First-principles data

InGaZnO4 (space group P2/m), Sn on In's site next to a vacancy of Ga, Ga and Zn ordered in rows, charge -1, spin 1/2, on the In site with 6 O at a mean 2.19 Å, about C1 symmetry, nucleus: Zn with 4 O at 1.95 to 2.01 Å, 1.98 Å from the atom with the most spin | DD-PBE0 on HSE06 geometries | net spin within the atom's Voronoi cell: 0.008 electrons